{"compound": "InAlO3(10-10) surface", "space_group": "P6_3/mmc", "system": "11.3 Å film", "method": "PBEsol", "electron affinity [eV]": 4.32}
{"compound": "rhombohedral GeTe(11-20) surface", "system": "6.3 Å film", "experiment": "GeTe (R3m): electron affinity 4.2 eV (2e+20 carriers per cm³, from Al-Al2O3-GeTe junction, tunnelling)", "method": "HSE06", "electron affinity [eV]": 4.22}